Calculated properties

At the r²SCAN with spin–orbit coupling level, chalcopyrite Ga₂AsP shows an intrinsic Seebeck coefficient at 900 K of -350 μV/K.
At the HSE06 with spin–orbit coupling level, Ag2MgGeSe4 (space group I-4) shows an intrinsic Seebeck coefficient at 900 K of -666 μV/K.
According to HSE06 with spin–orbit coupling, IrGa2 (space group Cmcm) has an a-axis Seebeck coefficient αa (undoped, T = 300 K) of 1 μV/K, an a-axis Seebeck coefficient αa (undoped, T = 600 K) of 2 μV/K, an a-axis Seebeck coefficient αa (undoped, T = 900 K) of 4 μV/K, an undoped thermopower at 300 K with ∇T along b of 6 μV/K, an undoped thermopower at 600 K with ∇T along b of 12 μV/K and an undoped thermopower at 900 K with ∇T along b of 16 μV/K.
According to HSE06 with spin–orbit coupling, orthorhombic Ag2 Ge1 S1 Se2 (space group Cmc2₁, No. 36) has an intrinsic Seebeck coefficient at 600 K of -646 μV/K and an intrinsic Seebeck coefficient at 900 K of -431 μV/K.